Simulation summary

When an ordered monolayer of the thiol C6HF5S (R-SH → RS* + ½ H2, R = pentafluorophenyl) on clean TiN(100) surface is calculated with optB88-vdW on rev-vdW-DF2 geometries (remark: not checked against measurements; a small difference, which magnifies errors), the reaction energy per added molecule (on going from 2.80 to 3.20 per nm², negative if favourable) is -1.5 eV and the reaction energy per added molecule (on going from 3.20 to 3.74 per nm², negative if favourable) is -1.9 eV.
We ran r2SCAN+rVV10//rev-vdW-DF2 on the splitting of surface-bound N$_{2}$H$_{4}$ into surface-bound NH$_{2}$NH and H on the rhodium (111) surface already carrying 1.9 ethylcyclopentadienyl ligands per square nanometer (1.57 nm² cell) (remark: the same calculation in rev-vdW-DF2 missed its lab check on clean surfaces' barriers; the slab's lower magnetic state isn't used; the clean surface's cell may differ in width) and found that its energy of the transition state less that on the clean surface, both relative to the gas is 0.49 eV.